WHfMn2O8 in Cmmm; hybrid DFT (HSE06) (remark: not the ground state); maximum site-projected spin moment 3.524 μ_B